Calculated properties

hexagonal Li2Ba2SbBi (space group P-6m2) was studied in PBE0, where its theoretical direct gap E_g,dir equals 1.910 eV.